Simulation summary

[HISS] Ga₇P₃As₂Sb₂ [R3m]: calculated band gap = 0.7 eV
[DFT (PBEsol)] Cu₃Ag₂Mo₃ [Amm2]: energy of formation = 0.4 eV/atom
[DFT (PBEsol)] Cd4SnSe2Te3 [R3m], on the lattice of Pb4SnSe2Te3: lowest optical phonon at the zone centre (negative if imaginary) = -30.41 cm⁻¹
[DFT (PBEsol)] HfCu₂P₂ [P-3m1], at a pressure of 2 GPa: lowest optical phonon at the zone centre (negative if imaginary) = 117.4 cm⁻¹
[MACE-MPA-0 (machine-learned potential)] PdNiRh₄La₂B₂ [I4/mmm], under uniaxial strain of -1.5% in the [001] direction (remark: without LO-TO splitting): top optical phonon = 539 cm-1
[DFT (LDA)] Ni₂LaMgSb₂ [P-3m1], in the unit cell of MgLaNi₂As₂: density of states within about 0.2 eV of the Fermi level = 0.452 states/eV per atom
[DFT (LDA)] BaSbAsO6 [P312], at 16 GPa: volume = 13 Å³/atom
[MACE-MPA-0 (machine-learned potential)] MnSiO3 [R-3], +1.6% biaxial strain in the (0001) plane: energy relative to the unstrained cell = 6.973 meV/atom, mean in-plane stress, positive in tension = 6.931 GPa
[DFT (r2SCAN)] SrCaMgPSb [Cmc21]: mean electron mass = 0.34 m_e
[PBEsol0] Pb₂ZrBaO₆ [P4mm] (remark: without LO-TO splitting): top optical phonon = 727 cm-1
[DFT (r2SCAN)] Ca3Zn [Pm-3m]: lowest optical phonon at the zone centre (negative if imaginary) = 57.37 cm⁻¹
[DFT (r2SCAN)] AlInO₃ [R3c]: hole mass (harmonic mean over directions) = 2.754 m_e
[DFT (r2SCAN)] CaScPt2Zn [I-4m2]: energy of formation = -1.0 eV/atom
[HISS] ordered Cs₀.₅Rb₀.₅ScO₂ [P-6m2]: calculated smallest direct gap = 5.385 eV
[optB88-vdW] CuAuSrSi₂ [I-4m2]: energy of formation = -0.4 eV/atom
[DFT (LDA)] Hf2VPd2 [I4/mmm] (remark: doubtful: it includes the strain energy of another functional's geometry): energy of mixing from V3Pd2 and Hf3Pd2 in the I4/mmm structure = -7.510 meV/atom
[DFT (r2SCAN)] Lu₄SnC₂Bi [P-6m2]: volume = 21 Å³/atom
[LAK] AlB₃N₃As [R3m]: density of states within about 0.2 eV of the Fermi level = 0.100 states/eV per atom
[MGGAC] PtCs₂F₄Cl₂ [I4/mmm], under uniaxial strain of -1% in the [001] direction: calculated smallest direct gap = 2.845 eV
[PET-MAD-S 1.6 (machine-learned potential)] HgCu₂GeSSe₃ [Cm]: shear modulus (Hill average) = 23.89 GPa, Young's modulus (Hill average) = 63.32 GPa, Poisson's ratio (Hill average) = 0.325, longitudinal speed of sound in a polycrystal = 3.854 km/s, transverse speed of sound in a polycrystal = 1.962 km/s, elastic Debye temperature = 232.3 K
[hybrid DFT (HSE06)] AlCuNiPd [I-4m2]: volume = 13 Å³/atom
[r2SCAN+SOC] AuSrBa₂ [P4/mmm]: density of states within about 0.2 eV of the Fermi level = 1.000 states/eV per atom, mean Fermi velocity = 3.163 10⁵ m/s
[DFT (LDA)] InAl₂AsBi₂ [P3m1]: lowest optical phonon at the zone centre (negative if imaginary) = 26.52 cm⁻¹
[hybrid DFT (HSE06)] InScAg₂S₄ [I-4]: calculated band gap = 2.6 eV